With HISS, we obtain for a Si dangling bond (backed by two Si and one O) with As in place of the Si near the interface of HfO2 on Si(001) (0.5 Å into the Si from interface 1, the upper (001) face of Si against HfO2) (remark: one site in one model; not checked against measurements) a passivation reaction energy (negative if exothermic) exchanging atoms with grey As and Si (Fermi level at mid-gap of Si) of -0.13 eV.